Simulation summary

FrZnF$_3$ (space group Pm$\bar{3}$m) by r2SCAN shifted to the HSE06 gap → optical absorption edge at 10 μm⁻¹ (direct transitions only) 7.69 eV, direct optical absorption coefficient α at λ = 589 nm 0.00 per μm, ideal solar conversion efficiency of a 0.5 micron thick PV cell without phonon-assisted absorption 0.0 %